monoclinic Pd4 Sc2 Zn3 in No. 12 was studied in r2SCAN meta-GGA, where its electrons per atom (filled shells, Sc 3d) equals 1.9, its band centre from the Fermi level (filled shells, Sc 3d) equals -2.55 eV, its electrons per atom (filled shells, Pd 4d) equals 9.4, its band centre from the Fermi level (filled shells, Pd 4d) equals -3.45 eV, its electrons per atom (filled shells, Zn 3d) equals 10 and its band centre from the Fermi level (filled shells, Zn 3d) equals -7.45 eV.
triclinic C23H13Cl2NO in No. 2 was studied in r²SCAN+rVV10, where its electrons per atom (filled shells, N 2p) equals 3.5, its band centre from the valence band top (filled shells, N 2p) equals -4.70 eV, its electrons per atom (filled shells, Cl 3p) equals 5.1 and its band centre from the valence band top (filled shells, Cl 3p) equals -3.98 eV.
Within r2SCAN meta-GGA, Sr2InRhO6 in Fm-3m is found to have an electrons per atom (filled shells, In 5s) of 0.4, a band centre from the Fermi level (filled shells, In 5s) of -6.86 eV, an electrons per atom (filled shells, In 5p) of 0.7, a band centre from the Fermi level (filled shells, In 5p) of -4.48 eV, an electrons per atom (filled shells, Rh 4d) of 6.6 and a band centre from the Fermi level (filled shells, Rh 4d) of -4.46 eV.
monoclinic Am(NO3)(SO4)·3H2O in No. 11 was studied in r²SCAN+rVV10, where its electrons per atom (filled shells, Am 5f) equals 6.1, its band centre from the valence band top (filled shells, Am 5f) equals -0.52 eV, its electrons per atom (filled shells, S 3p) equals 1.2, its band centre from the valence band top (filled shells, S 3p) equals -7.67 eV, its electrons per atom (filled shells, O 2p) equals 4.7 and its band centre from the valence band top (filled shells, O 2p) equals -4.81 eV.
orthorhombic Ba2 Mn1 Pu1 Se5 in No. 36 was studied in r²SCAN+rVV10, where its electrons per atom (filled shells, Ba 5p) equals 6.0, its band centre from the Fermi level (filled shells, Ba 5p) equals -12.79 eV, its electrons per atom (filled shells, Mn 3d) equals 5.3, its band centre from the Fermi level (filled shells, Mn 3d) equals -3.11 eV, its electrons per atom (filled shells, Pu 6d) equals 2.4 and its electrons per atom (filled shells, Pu 5f) equals 5.2.
Within r²SCAN+rVV10, monoclinic I3 La3 Ru1 in No. 11 is found to have an electrons per atom (filled shells, I 5p) of 5.2 and a band centre from the Fermi level (filled shells, I 5p) of -4.53 eV.
Within r²SCAN+rVV10, rhombohedral F2 Np1 O2 in No. 166 is found to have an electrons per atom (filled shells, F 2p) of 5.5 and a band centre from the valence band top (filled shells, F 2p) of -4.18 eV.
Within r2SCAN meta-GGA, Pd6Si in Cmcm is found to have an electrons per atom (filled shells, Pd 4d) of 9.3, a band centre from the Fermi level (filled shells, Pd 4d) of -2.66 eV, an electrons per atom (filled shells, Si 3p) of 2.5 and a band centre from the Fermi level (filled shells, Si 3p) of -4.82 eV.
Within r²SCAN+rVV10, Cs2BaIn2I6 in C2/m is found to have an electrons per atom (filled shells, In 5p) of 1.2, an electrons per atom (filled shells, I 5p) of 5.6 and a band centre from the valence band top (filled shells, I 5p) of -1.66 eV.
tetragonal Ag1 Hf8 Ni3 in No. 123 was studied in r2SCAN meta-GGA, where its electrons per atom (filled shells, Hf 5d) equals 3.1, its band centre from the Fermi level (filled shells, Hf 5d) equals -1.86 eV, its electrons per atom (filled shells, Ni 3d) equals 8.8, its band centre from the Fermi level (filled shells, Ni 3d) equals -2.27 eV, its electrons per atom (filled shells, Ag 4d) equals 9.7 and its band centre from the Fermi level (filled shells, Ag 4d) equals -5.41 eV.
Within r2SCAN meta-GGA, tetragonal Bi2 N1 Sc4 in No. 139 is found to have an electrons per atom (filled shells, Sc 3d) of 1.8, a band centre from the Fermi level (filled shells, Sc 3d) of -2.46 eV, an electrons per atom (filled shells, Bi 6s) of 1.7, a band centre from the Fermi level (filled shells, Bi 6s) of -11.90 eV, an electrons per atom (filled shells, Bi 6p) of 4.0 and a band centre from the Fermi level (filled shells, Bi 6p) of -3.44 eV.
Within r2SCAN meta-GGA, Ra4La2RuSbO12 in R-3m is found to have an electrons per atom (filled shells, La 5d) of 1.4, a band centre from the valence band top (filled shells, La 5d) of -3.02 eV, an electrons per atom (filled shells, La 4f) of 0.3, a band centre from the valence band top (filled shells, La 4f) of -1.90 eV, an electrons per atom (filled shells, Ru 4d) of 5.5 and a band centre from the valence band top (filled shells, Ru 4d) of -3.87 eV.
Within r²SCAN+rVV10, monoclinic Br8 Na1 Sb1 Sr2 in No. 10 is found to have an electrons per atom (filled shells, Sb 5s) of 2.0, a band centre from the valence band top (filled shells, Sb 5s) of -7.50 eV, an electrons per atom (filled shells, Sb 5p) of 2.1, an electrons per atom (filled shells, Br 4p) of 5.6 and a band centre from the valence band top (filled shells, Br 4p) of -1.66 eV.
KLaPuCl6 in P-31c was studied in r²SCAN+U, where its electrons per atom (filled shells, Pu 6d) equals 1.0, its band centre from the valence band top (filled shells, Pu 6d) equals -5.80 eV, its electrons per atom (filled shells, Pu 5f) equals 5.9, its band centre from the valence band top (filled shells, Pu 5f) equals -0.36 eV, its electrons per atom (filled shells, Cl 3p) equals 5.4 and its band centre from the valence band top (filled shells, Cl 3p) equals -5.48 eV.
Within r2SCAN meta-GGA, rhombohedral B6 O18 Sn1 Sr7 in No. 148 is found to have an electrons per atom (filled shells, Sn 5s) of 0.7, a band centre from the valence band top (filled shells, Sn 5s) of -7.62 eV, an electrons per atom (filled shells, Sn 5p) of 1.0, a band centre from the valence band top (filled shells, Sn 5p) of -5.13 eV, an electrons per atom (filled shells, B 2p) of 1.1 and a band centre from the valence band top (filled shells, B 2p) of -3.93 eV.
hexagonal Ag2 In3 Mg3 Ni1 in No. 189 was studied in r2SCAN meta-GGA, where its electrons per atom (filled shells, In 5p) equals 2.8 and its band centre from the Fermi level (filled shells, In 5p) equals -3.10 eV.
monoclinic La3 Pt2 Si4 in No. 12 was studied in r2SCAN meta-GGA, where its electrons per atom (filled shells, La 5d) equals 2.1, its band centre from the Fermi level (filled shells, La 5d) equals -2.47 eV, its electrons per atom (filled shells, La 4f) equals 0.2, its band centre from the Fermi level (filled shells, La 4f) equals -1.89 eV, its electrons per atom (filled shells, Pt 5d) equals 8.9 and its band centre from the Fermi level (filled shells, Pt 5d) equals -3.76 eV.
Within r2SCAN meta-GGA, tetragonal K2Cm2Ti3O10 in No. 139 is found to have an electrons per atom (filled shells, K 3p) of 6.0, a band centre from the valence band top (filled shells, K 3p) of -12.13 eV, an electrons per atom (filled shells, Cm 6d) of 1.1, a band centre from the valence band top (filled shells, Cm 6d) of -3.15 eV, an electrons per atom (filled shells, Cm 5f) of 7.1 and a band centre from the valence band top (filled shells, Cm 5f) of -1.45 eV.
tetragonal B1 Pt1 Rh2 Y1 in No. 123 was studied in r2SCAN meta-GGA, where its electrons per atom (filled shells, Y 4d) equals 1.9, its band centre from the Fermi level (filled shells, Y 4d) equals -3.40 eV, its electrons per atom (filled shells, Rh 4d) equals 8.4, its band centre from the Fermi level (filled shells, Rh 4d) equals -2.84 eV, its electrons per atom (filled shells, Pt 5d) equals 8.9 and its band centre from the Fermi level (filled shells, Pt 5d) equals -4.29 eV.
monoclinic Al1 F6 Fe1 In1 in No. 5 was studied in r²SCAN+U, where its electrons per atom (filled shells, Al 3p) equals 0.5, its band centre from the valence band top (filled shells, Al 3p) equals -6.30 eV, its electrons per atom (filled shells, F 2p) equals 5.7 and its band centre from the valence band top (filled shells, F 2p) equals -5.26 eV.
Sr2Pt6BSb in R-3m was studied in r2SCAN meta-GGA, where its electrons per atom (filled shells, Sb 5p) equals 3.6 and its band centre from the Fermi level (filled shells, Sb 5p) equals -4.58 eV.
K(O2)4 in P1 was studied in r2SCAN meta-GGA, where its electrons per atom (filled shells, K 3p) equals 6.0, its band centre from the valence band top (filled shells, K 3p) equals -13.82 eV, its electrons per atom (filled shells, O 2p) equals 3.9 and its band centre from the valence band top (filled shells, O 2p) equals -6.26 eV.
Within r2SCAN meta-GGA, cubic Ga16 Hf6 Ni7 in No. 225 is found to have an electrons per atom (filled shells, Hf 5d) of 3.2, a band centre from the Fermi level (filled shells, Hf 5d) of -2.37 eV, an electrons per atom (filled shells, Ni 3d) of 8.9, a band centre from the Fermi level (filled shells, Ni 3d) of -2.37 eV, an electrons per atom (filled shells, Ga 4s) of 1.0 and a band centre from the Fermi level (filled shells, Ga 4s) of -7.40 eV.
Within r²SCAN+rVV10, monoclinic C3H6N7NaO2 in No. 15 is found to have an electrons per atom (filled shells, C 2p) of 2.4, a band centre from the valence band top (filled shells, C 2p) of -5.53 eV, an electrons per atom (filled shells, O 2p) of 5.1, a band centre from the valence band top (filled shells, O 2p) of -3.06 eV, an electrons per atom (filled shells, N 2p) of 3.4 and a band centre from the valence band top (filled shells, N 2p) of -3.87 eV.